a-InGaZnO₄ cooled at a rate of 270 × 10¹² K/s, O atom (neighbours Ga at 1.79 Å (which has 4 O), Zn at 1.91 Å (4 O), Zn at 1.92 Å (4 O); 2.41 Å from the defect) at interstitial H (charge 0; as H on metal; nearest metals Zn at 1.8 Å, Zn at 2.0 Å, In at 2.3 Å, Ga at 2.7 Å and Ga at 3.1 Å)
functional: r2SCAN meta-GGA
remark: a learned potential made the glass; this form is never the stable one in HSE06
oxygen-17 isotropic hyperfine coupling (HFC): -31.5 MHz
¹⁷O hyperfine coupling Axx (smallest-magnitude principal value): -16.4 MHz
oxygen-17 principal hyperfine parameter A of intermediate magnitude: -16.6 MHz
principal ¹⁷O hyperfine coupling constant of largest magnitude: -61.6 MHz